Computed values

Compound	Space group	Case	Method	Remark	Result	experiment
wurtzite BeO	P63mc	-	DFT-HSE06	-	lattice constant a 2.686 angstrom; unit-cell parameter c 4.359 angstrom	a = 2.698, c = 4.377 Å (bromellite (zincite type), 299 K, X-ray diffraction)
Cd2Cu9Pr	#127	-	DFT-PBEsol	-	net spin moment 0.19 μ_B/atom	-
Ag3AsO4	#218	Cu substitutional on As (CuAs), 1 in 4	DFT-r2SCAN	-	spin polarisation near the Fermi level -49.09 %	-
GaIn7Se4S4	#1	Br substitutional on Se (BrSe) (site 1 of 4), 1 in 8	HSE06+D3(BJ)	-	theoretical gap between the highest occupied and lowest unoccupied levels 0.000 eV	-
CdS	Pmmn	(010) surface, 19.1 Å film	DFT-HSE06	-	VBM depth below vacuum 6.52 eV	CdS (phase not stated): ionisation energy 7.26 eV (photothreshold)
FeCo3Ge	Cmcm	(010) surface, 14.1 Å film	DFT-PBEsol	-	net spin moment 1.24 μ_B/atom	-
AlY3	#221	(111)-oriented surface, 5.4 Å film	r²SCAN+rVV10	doubtful	electronic DOS in a window of about ±0.2 eV centered on the Fermi energy 1.464 states/eV per atom	-
SnNbTa	#107	(100)-oriented surface, 5.3 Å film	r²SCAN+SOC	-	theoretical band-gap energy 0.00 eV	-
SnTiS3Se	#44	-	DFT-r2SCAN	-	electronic DOS in a window of about ±0.4 eV centered on the Fermi energy 0.145 states/eV per atom	-
RuO2	#12	(110)-oriented surface, 9.0 Å film	TM	-	electronic DOS in a window of about ±0.2 eV centered on the Fermi energy 0.492 states/eV per atom	-
MoTa2Ti	#71	(010)-oriented surface, 9.2 Å film	DFT-PBEsol	-	vacuum work function 4.73 eV	-
PbMn2Cl6	P-31m	(10-11) surface, 12.4 Å film	SOGGA	-	E_vac − E_CBM 4.15 eV	-